When Ru2MoGa in P4/mmm is calculated with r2SCAN meta-GGA, the minimum Ru–Ga interatomic distance is 2.59 Å and the minimum Ru–Mo interatomic distance is 2.67 Å.
When SrGeRuO6 in P-31c is calculated with r2SCAN meta-GGA, the minimum Ge–O interatomic distance is 1.89 Å, the minimum Ru–O interatomic distance is 1.91 Å and the minimum Sr–O interatomic distance is 2.54 Å.
We ran r2SCAN meta-GGA on WV2Ta3 in Cmmm and found that its minimum Ta–W interatomic distance is 2.75 Å and its minimum Ta–V interatomic distance is 2.76 Å.
When CuAlBrCl3 in P1 is calculated with r2SCAN+rVV10, the minimum Al–Cl interatomic distance is 2.16 Å, the minimum Al–Br interatomic distance is 2.31 Å and the minimum Cu–Cl interatomic distance is 2.31 Å.
We ran r2SCAN meta-GGA on Sc11Pd4Zn9 in Cmmm and found that its minimum Pd–Zn interatomic distance is 2.69 Å, its minimum Sc–Pd interatomic distance is 2.70 Å and its minimum Sc–Zn interatomic distance is 2.86 Å.
We ran r2SCAN+U on KWO(P2O7) in P21/c and found that its minimum P–O interatomic distance is 1.48 Å, its minimum W–O interatomic distance is 1.70 Å and its minimum K–O interatomic distance is 2.61 Å.
When Na2Y(CO3)F3 in Pbca is calculated with r2SCAN meta-GGA, the minimum C–O interatomic distance is 1.26 Å, the minimum Na–F interatomic distance is 2.19 Å, the minimum Na–O interatomic distance is 2.23 Å and the minimum Y–F interatomic distance is 2.29 Å.
When Mn2UPuO8 in Cmmm is calculated with r2SCAN+U, the minimum Mn–O interatomic distance is 1.95 Å, the minimum Pu–O interatomic distance is 1.97 Å and the minimum U–O interatomic distance is 1.98 Å.
We ran r2SCAN meta-GGA on Ba2PtAuIn4 in Amm2 and found that its minimum Pt–In interatomic distance is 2.78 Å, its minimum Au–In interatomic distance is 2.82 Å, its minimum Ba–Pt interatomic distance is 3.35 Å and its minimum Ba–Au interatomic distance is 3.41 Å.
We ran r2SCAN meta-GGA on AlMo in P4/nmm and found that its nearest-neighbour spacing d(Mo–Mo) is 2.65 Å and its nearest-neighbour spacing d(Al–Al) is 2.72 Å.
We ran r2SCAN meta-GGA on In3Pt5 in Cmmm and found that its minimum Pt–In interatomic distance is 2.73 Å and its nearest-neighbour spacing d(Pt–Pt) is 2.85 Å.
We ran r2SCAN+U on Zn2CuSrF8 in Cmmm and found that its minimum Cu–F interatomic distance is 1.94 Å, its minimum Zn–F interatomic distance is 2.02 Å and its minimum Sr–F interatomic distance is 2.35 Å.
When RhNiKBr6 in P312 is calculated with r2SCAN+U+rVV10, the minimum Rh–Br interatomic distance is 2.49 Å, the minimum Ni–Br interatomic distance is 2.55 Å and the minimum K–Br interatomic distance is 3.21 Å.
When C12H11NO3 in Pc is calculated with r2SCAN+rVV10, the minimum H–O interatomic distance is 1.02 Å, the minimum C–H interatomic distance is 1.08 Å, the minimum H–N interatomic distance is 1.08 Å, the minimum C–O interatomic distance is 1.26 Å and the nearest-neighbour spacing d(C–C) is 1.38 Å.
We ran r2SCAN meta-GGA on AuCeSiH in P-3m1 and found that its minimum Si–H interatomic distance is 1.68 Å, its minimum Au–Si interatomic distance is 2.49 Å, its minimum Ce–H interatomic distance is 2.53 Å and its minimum Ce–Au interatomic distance is 3.18 Å.
We ran r2SCAN+rVV10 on Zn2AgCl5 in Cmcm and found that its minimum Zn–Cl interatomic distance is 2.19 Å and its minimum Ag–Cl interatomic distance is 2.47 Å.